stannite Cu$_{2}$CdGeSe$_{4}$ (I$\bar{4}$2m, #121), Ge-site Sb | r2SCAN with HSE06 band edges | transition level above valence band (+1/0): 0.71 eV | transition level below conduction band (+1/0): 0.14 eV
GdTe$_{2}$ (gadolinium telluride) (P4/nmm, #129), (001) surface, Te termination above Gd | r2SCAN+rVV10 | work function: 4.94 eV
HgCdS$_{2}$ (mercury cadmium sulfide) (R3m, #160), (01$\bar{1}$8) surface, CdS (out of HgCdS$_{2}$) termination above HgCdS$_{2}$, from the bulk band edges | DFT-HSE06 | electron affinity: 5.45 eV
ZnAlPSe (01$\bar{1}$8) (R3m, #160), ZnAlPSe termination above ZnAlPSe, from the bulk band edges | DFT-HSE06 | electron affinity: 3.46 eV